First-principles data

- polar orthorhombic (Pca21) Hf0.5Zr0.5O2, (111) film at +1% biaxial strain, one quasi-random Hf16Zr16O64 cell, uniform polarization reversal with oxygen crossing the cation planes, through Pbcm: HSE06 on r²SCAN+rVV10 geometries (remark: not checked against measurements) barrier height for polarization switching 189.9 meV per formula unit
- polar o-ZrO2 with 3.12% of the cations replaced by Mg and 1.56% of the O sites left vacant as compensation, uniform switching through the tetragonal structure, (111) film, ε_biax = -1%, one quasirandom Zr31MgO63 cell: PBEsol (remark: not checked against measurements) barrier height for polarization switching 30.2 meV per formula unit, energy difference between the reversed and initial states at fixed dopant positions 8.4 meV per formula unit, c-axis spontaneous polarization, half the polarization change on switching 51.6 μC cm⁻²
- In-substituted wurtzite AlN (33.3% cation-site substitution), zero pressure, single Al32In16N48 SQS realization, uniform (no nucleation or domain walls) switching through the layered hexagonal structure: r2SCAN (remark: not checked against measurements) barrier height for polarization switching 355.7 meV per formula unit, energy difference between the reversed and initial states at fixed dopant positions -0.2 meV per formula unit, c-axis spontaneous polarization, half the polarization change on switching 125.3 μC cm⁻²
- polar Pca2₁ ZrO2 with cation-site Ga and anion-site F fractions of 6.25% and 3.12% respectively, stress-free, single Zr30Ga2O62F2 special quasirandom structure, collective polarization reversal through the nonpolar tetragonal intermediate: r2SCAN (remark: not checked against measurements) barrier height for polarization switching 34.6 meV per formula unit, energy difference between the reversed and initial states at fixed dopant positions 24.2 meV per formula unit, c-axis spontaneous polarization, half the polarization change on switching 42.4 μC cm⁻²
- polar o-HfO2 with 3.12% of the cations replaced by Ca and 1.56% of the O sites left vacant as compensation, film orientation (001), biaxial strain -1%, one Hf31CaO63 SQS, switching path: uniform, polar ↔ spacer layer swap: r2SCAN (remark: not checked against measurements) barrier height for polarization switching 78.1 meV per formula unit, energy difference between the reversed and initial states at fixed dopant positions 20.4 meV per formula unit, c-axis spontaneous polarization, half the polarization change on switching 51.4 μC cm⁻²
- HfO2 in the polar orthorhombic Pca2_1 structure with Mo replacing 6.25% of the cations and 3.12% of the cation sites left empty for charge compensation, zero stress, one Hf29Mo2O64 SQS supercell, coherent switching, oxygen moving across the cation planes, Pbcm pathway: HSE06 on r²SCAN+rVV10 geometries (remark: not checked against measurements) barrier height for polarization switching 179.0 meV per formula unit
- Ti-substituted Pca2₁ Hf0.5Zr0.5O2, 6.25% of cation sites, ε = -2% (biaxial), (111) film, Hf15Zr15Ti2O64 SQS supercell, uniform P reversal, oxygen moving across the cation planes via a Pbcm structure: r2SCAN (remark: not checked against measurements) barrier height for polarization switching 130.6 meV per formula unit, energy difference between the reversed and initial states at fixed dopant positions -2.5 meV per formula unit, c-axis spontaneous polarization, half the polarization change on switching 67.5 μC cm⁻²
- polar o-Hf0.5Zr0.5O2 with 6.25% of the cations replaced by Al and 1.56% of the O sites left vacant as compensation, (001) film, εxx = εyy = -2%, single SQS cell (Hf15Zr15Al2O63), lowest unconstrained switching pathway found, 32 f.u. switched: HSE06 on r²SCAN+rVV10 geometries (remark: not checked against measurements) barrier height for polarization switching 29.7 meV per formula unit